Calculated properties

According to SCAN, tetragonal ordered PtSe0.5S0.5 [P4_2] (remark: doubtful: it includes the strain energy of another functional's geometry) has a heat of formation of -0.4 eV/atom. At the MS0 level, tetragonal Nb2Co2In [P4/mbm] (remark: doubtful: it includes the strain energy of another functional's geometry) shows a heat of formation of -0.2 eV/atom. At the PET-OMat-S (machine-learned potential) level, orthorhombic KCuS [Pnma] shows a heat of formation of -0.8 eV/atom. According to HSE06+D3(BJ), triclinic SnPtTa4S12 [P-1] (remark: doubtful: it includes the strain energy of another functional's geometry) has a heat of formation of -1.0 eV/atom. At the DFT (PBEsol) level, cubic MnNi3Te4 [P-43m] (remark: not the ground state; doubtful: the run may have ended in a false, metastable or unconverged electronic or spin state) shows a heat of formation of -0.1 eV/atom. According to MACE-MPA-0 (machine-learned potential), tetragonal ZrTiAs [I4/mmm] has a heat of formation of -1.0 eV/atom. At the PET-OMat-S+D3(BJ) (machine-learned potential) level, orthorhombic Ca2MgSe3 [Immm] shows a heat of formation of -1.8 eV/atom. According to DFT (r2SCAN), orthorhombic Ge3C [Imm2] has a heat of formation of 0.7 eV/atom.